SnGe3SeSTe2 (Pm) by GGA-PBEsol => mean electron effective mass 0.38 m_e
Sn2SSe3 (P21/m) by r2SCAN meta-GGA (remark: doubtful) => mean electron effective mass 0.35 m_e
ordered Si$_{0.5}$Ge$_{0.5}$O$_{2}$ (C222$_{1}$, No. 20) by GGA-PBEsol => mean electron effective mass 0.52 m_e
GeSSe (P3m1) by r2SCAN+D3(BJ) => mean electron effective mass 0.38 m_e
ordered CdSe$_{0.2}$Te$_{0.8}$ (Cm, No. 8) by PW91 => mean electron effective mass 0.06 m_e
chromatite (calcium chromate(VI)) by GGA-PBE => mean electron effective mass 1.40 m_e
HfGeTi$_{2}$O$_{8}$ (I$\bar{4}$m2, No. 119) by WC => mean electron effective mass 0.84 m_e
ordered AlP$_{0.75}$As$_{0.25}$ (Amm2, No. 38) by PBE+D3 => mean electron effective mass 0.31 m_e
Y$_{3}$Ga$_{2}$InN$_{6}$ (Cm, No. 8) by GGA-PBE => mean electron effective mass 0.18 m_e
ScGeBiTe4 (R3m) by rev-vdW-DF2 => mean electron effective mass 0.50 m_e
Bi$_{2}$Te$_{3}$ (dibismuth tritelluride) (R$\bar{3}$m, No. 166), freestanding sheet, layer count 1 by PBE+D3(BJ) => mean electron effective mass 0.09 m_e
Ge$_{2}$Bi$_{3}$SbTe$_{8}$ (Pm, No. 6) by GLLB-SC => mean electron effective mass 0.14 m_e
ordered AlP$_{0.2}$As$_{0.8}$ (I$\bar{4}$, No. 82) by GGA-PBE (remark: doubtful) => mean electron effective mass 0.32 m_e
ordered Hf$_{0.75}$Zr$_{0.25}$Se$_{2}$, freestanding sheet by rev-vdW-DF2 (remark: doubtful) => mean electron effective mass 0.34 m_e
CaCdSn$_{2}$O$_{6}$ (R3, No. 146) by GGA-PBE => mean electron effective mass 0.25 m_e
Bi2Sb2S3Te3 (C2/m), sheet, 2 layers by PBE+D3(BJ) => mean electron effective mass 0.12 m_e
K$_{4}$AgAuP$_{2}$ (C2/m, No. 12) by GGA-PBEsol => mean electron effective mass 0.29 m_e
NaLiTaNbS$_{6}$ (R3, No. 146) by GGA-PBE => mean electron effective mass 0.58 m_e
Cs$_{2}$LiAgCl$_{4}$ (P4mm, No. 99) by GGA-PBEsol => mean electron effective mass 0.38 m_e
Ga3Al3As5P (Cm) by AM05 => mean electron effective mass 0.13 m_e
NaLi$_{3}$C$_{2}$O$_{6}$ (C2/m, No. 12) by GGA-PBE => mean electron effective mass 0.77 m_e
Bi$_{2}$Sb$_{2}$Se$_{3}$Te$_{3}$ (Cm, No. 8) by r2SCAN+D3(BJ)-ATM => mean electron effective mass 0.17 m_e
Ca$_{8}$Bi$_{3}$SbO$_{2}$ (Amm2, No. 38) by rSCAN => mean electron effective mass 0.23 m_e
MgZn$_{3}$Ge$_{2}$Si$_{2}$N$_{8}$ (P1, No. 1) by GGA-PBEsol => mean electron effective mass 0.27 m_e
orthorhombic germanium(II) sulfide (Pnma, No. 62), freestanding sheet, layer count 3 by r2SCAN meta-GGA => mean electron effective mass 1.56 m_e
Janus SnSSe (P3m1) by PBE+D3(BJ) => mean electron effective mass 0.32 m_e
Ti$_{2}$SnO$_{6}$ (C222, No. 21) by r2SCAN meta-GGA => mean electron effective mass 1.44 m_e
Cs$_{6}$Cu$_{2}$SO (P$\bar{3}$m1, No. 164) by GGA-PBEsol => mean electron effective mass 0.78 m_e
Ga2BP3 (Pm) by GGA-PBE => mean electron effective mass 0.31 m_e
MgZn$_{2}$Cd$_{2}$O$_{5}$ (Cm, No. 8) by PBE+D3 => mean electron effective mass 0.12 m_e
Rb2PbSnCl6 (P4/m) by GGA-PBEsol => mean electron effective mass 0.25 m_e
Mg$_{2}$SnSiN$_{4}$ (P2$_{1}$, No. 4) by r2SCAN meta-GGA => mean electron effective mass 0.30 m_e